Computed values

When monoclinic RhIr [C2/m, no. 12] is calculated with r2SCAN, the average imaginary part of the interband relative permittivity (800–2500 nm) is 82. We ran r2SCAN+rVV10 on tetragonal RbSrI₂Cl [P4/mmm, no. 123] and found that its conduction-band effective mass is 0.39 m_e. We ran r2SCAN on rhombohedral In₃Zr₃TiS₈ [R3̄m, no. 166] and found that its magnitude of the Zr quadrupole coupling constant is 8.77 MHz, its frequency of the uppermost Zr NQR line is 2.63 MHz, its electric field gradient Vzz at Ti is -1.12 ×10²¹ V/m², its ηQ(Ti) is 0.00, its magnitude of the Ti quadrupole coupling constant is 6.68 MHz and its frequency of the uppermost Ti NQR line is 1.43 MHz. We ran r2SCAN+rVV10 on Rb2NpI2Br4 [C2/m] and found that its shortest Np–Br bond length is 2.76 Å, its shortest Np–I bond length is 3.00 Å and its shortest Rb–Br bond length is 3.56 Å. When cubic ZrRhPdIn [F4̄3m, no. 216] is calculated with r2SCAN, the occupation n_4d per Zr atom is 2.8, the normalized first moment of the occupied Zr 4d projected density of states about EF is -2.91 eV, the occupation n_4d per Rh atom is 8.4, the normalized first moment of the occupied Rh 4d projected density of states about EF is -2.60 eV, the occupation n_4d per Pd atom is 9.2 and the normalized first moment of the occupied Pd 4d projected density of states about EF is -3.73 eV. We ran r2SCAN on blödite-type Na₂Zn(SO₄)₂·4H₂O and found that its elastic stiffness C46 is -4.3 GPa. When cubic Li₃Ni₄Ge₄ [I4̄3m, no. 217] is calculated with r2SCAN, the average partial charge on lithium by Bader partitioning is 0.89 e, the average partial charge on nickel by Bader partitioning is -0.43 e and the average partial charge on germanium by Bader partitioning is -0.23 e. We ran r2SCAN+rVV10 on monoclinic K₂SrThSe₄ [P2/m, no. 10] and found that its electric field gradient Vzz at Sr is 2.75 ×10²¹ V/m², its ηQ(Sr) is 0.35, its magnitude of the Sr quadrupole coupling constant is 20.3 MHz, its frequency of the uppermost Sr NQR line is 3.35 MHz, its electric field gradient Vzz at Th is 16.2 ×10²¹ V/m² and its ηQ(Th) is 1. We ran r2SCAN on tetragonal La₂Rh₃IrSb₄ [P4̄m2, no. 115] and found that its V/N is 21.8 Å^3/atom. We ran r2SCAN on tetragonal CaScZn₂ [P4/mmm, no. 123] and found that its occupation n_3d per Sc atom is 2.2, its normalized first moment of the occupied Sc 3d projected density of states about EF is -1.29 eV, its occupation n_3d per Zn atom is 10 and its normalized first moment of the occupied Zn 3d projected density of states about EF is -7.22 eV. When orthorhombic CaMg₄Ag₂ [Cmmm, no. 65] is calculated with r2SCAN, the Ca-3d N(EF) per eV per Ca atom is 0.60 and the Ag-4d N(EF) per eV per Ag atom is 0.031. We ran r2SCAN+U on orthorhombic nickel diselenite [Pbcn, no. 60] and found that its E_above_hull is 0.0 meV atom⁻¹ and its ρ is 4.68 g/cm3. When monoclinic Fe₃OF₅ [P2₁, no. 4] is calculated with r2SCAN+U, the magnetic moment is 0.00 μB/atom. When monoclinic Tl₂SrMgF₆ [C2/m, no. 12] is calculated with r2SCAN shifted to the HSE06 gap, the direct absorption edge (α = 1 μm⁻¹) is 5.47 eV, the calculated optical absorption onset relative to Eg is 0.03 eV, the direct absorption edge (α = 10 μm⁻¹) is 5.73 eV, the α at 589 nm (direct transitions only) is 0.00 per μm and the ideal solar cell efficiency η (thickness L = 0.5 μm, direct absorption) is 0.0 %. We ran r2SCAN on hexagonal Ho₂OSeF₂ [P6₃/m, no. 176] and found that its me* in the ab plane is 6.4 m_e and its c-axis electron effective mass is 1.7 m_e. Experimentally, HgS (cinnabar, P3121) has a density of 8.1 g/cm³. We ran r2SCAN+rVV10 on tetragonal mercuric sulfide [P4₂/mnm, no. 136] and found that its ρ is 7.20 g/cm3. We ran r2SCAN+rVV10 on orthorhombic KPdPuSe₃ [Cmcm, no. 63] and found that its unsigned on-site spin magnetic moment (Pd, w/ SOC) is 0.27 μ_B and its unsigned on-site spin magnetic moment (Pu, w/ SOC) is 4.09 μ_B. We ran HSE06 on cubic LiVRuSi [F4̄3m, no. 216] and found that its calculated min. direct gap is 1.47 eV and its calculated Eg (with SOC) is 0.98 eV. We ran r2SCAN+U shifted to the HSE06 gap on triclinic Li₃MgNi₃O₈ [P1, no. 1] and found that its RI (λ = 589 nm, close to the ac-plane normal) is 2.47, its refractive index at 589 nm approximately along c* is 2.84 and its index of refraction at 3° to the a-axis for a wavelength of 589 nm is 2.89. When ZnAs2F8 [C2/c] is calculated with HSE06, the calculated min. direct gap is 6.43 eV and the calculated Eg (with SOC) is 6.42 eV. When monoclinic Ag₂PS₅ [Cm, no. 8] is calculated with r2SCAN+rVV10, the occupation n_4d per Ag atom is 9.7, the normalized first moment of the occupied Ag 4d projected density of states about EF is -3.98 eV, the occupation n_3p per P atom is 2.8, the occupation n_3p per S atom is 4.4 and the normalized first moment of the occupied S 3p projected density of states about EF is -3.63 eV. We ran r2SCAN on orthorhombic Pd₃GeBi₂ [Cmc2₁, no. 36] and found that its bare conduction-electron plasma energy Ep is 3.51 eV, its minimum unscreened ħω_p over polarizations is 2.75 eV, its ħω of the lowest plasmon is 14.58 eV, its plasmonic figure of merit −ε′/ε″ at 633 nm is 0.30, its opaque-surface solar absorptance α_sol is 34 % and its luminous transmittance of a 10 nm thick film is 19 %. When orthorhombic Fe₅Ir₃ [Cmmm, no. 65] is calculated with r2SCAN, the reflectivity at 450 nm is 52 %, the reflectivity at 550 nm is 51 %, the reflectivity at 633 nm is 53 % and the reflectivity at 650 nm is 53 %. We ran r2SCAN on CaPd3In6 [P21/m] and found that its density of states at the Fermi energy is 0.35 per eV per atom.